Task: estimate the TASK result for W_Hf near the a-HfO2/monolayer WSe2 interface (1.8 Å into the amorphous HfO2 from interface 1, at a site bonded to 5 O) (remark: one site in one model; one charge is only metastable; includes a wider rearrangement of the stack; the same calculation in HSE06 missed its lab check).
Answer: CTL (+1/0) referenced to the VBM of single-layer WSe2 1.59 eV